Calculated properties

Na3CuO2 (P42/mnm)
functional: TASK
theoretical difference between the minimum direct gap and the fundamental gap with the TASK functional: 0.00 eV

SmZnGe (P63/mmc)
functional: DFT (r2SCAN)
B_0: 84 GPa

hexagonal WC (P-6m2), Ag in dilute solid solution
functional: DFT (r2SCAN)
solution energy of Ag on the W site: 5.44 eV
ΔH_sol(Ag on W site) at saturation: 5.44 eV
volume change per Ag atom substituting for W: 2.7 Å³
binding energy E_bind of the Ag–vacancy pair (Ag on the W sublattice): 1.38 eV

In2Ga3P3S3 (Cm)
functional: hybrid DFT (HSE06)
theoretical smallest direct band-gap energy E_g,dir: 1.91 eV
theoretical band gap with SOC: 1.91 eV
ρ: 4.13 g cm⁻³
energy above the lowest-energy combination of other phases: 51 meV per atom

calcium beryllium sulfide (CaBeS2) (I-42d)
functional: hybrid DFT (HSE06)
theoretical smallest direct band-gap energy E_g,dir: 4.02 eV
ρ: 2.49 g cm⁻³
energy above the lowest-energy combination of other phases: 190 meV per atom

Co3Be5 intermetallic (Im-3m), (110) face, treated as non-magnetic
functional: DFT (r2SCAN)
specific surface energy: 2.82 J/m^2

Cd2Zn2TeSe3 (C2)
functional: HSE06+D3
net spin moment: 0.00 μB/atom

sodium cadmium telluride (Na2CdTe2) (Ibam)
functional: TASK
theoretical difference between the minimum direct gap and the fundamental gap with the TASK functional: 0.51 eV

thallium thulium telluride (TlTmTe2) (R-3m)
functional: r2SCAN+rVV10
lowest energy change on exchanging the positions of two dissimilar atoms: 2.20 eV

BaGe4O9 (C2)
functional: DFT (r2SCAN)
ρ: 5.20 g cm⁻³
cohesive energy of the solid: 5.15 eV atom⁻¹
observed: BaGe4O9 (hexagonal): density = 5.09 g/cm³

copper magnesium aluminum telluride (CuMg2AlTe4) (I-42m)
functional: r2SCAN+rVV10
shear modulus μ: 18 GPa
elastic modulus: 47 GPa

K2Th2Se5 (Cmcm)
functional: r2SCAN+rVV10
ΔH_f: -1.86 eV atom⁻¹

C15 LaAl2
functional: DFT (r2SCAN)
ρ: 4.76 g cm⁻³
energy above the lowest-energy combination of other phases: -66 meV per atom
cohesive energy of the solid: 4.25 eV atom⁻¹
electronic DOS g(E_F): 0.62 per eV per atom
observed: density = 4.74 g/cm³ (X-ray density)

KNa2GdBr6 (R3)
functional: PBEsol, at the ground state's structure
estimated energy of the trivalent cerium 5d state below the bottom of the conduction band: 1.22 eV

Mn2Ni5Ge (P4/mmm)
functional: DFT (r2SCAN)
B_0: 176 GPa

yttrium platinum arsenide (YPt5As) (P4/mmm), (001) face
functional: DFT (r2SCAN)
work function φ: 5.25 eV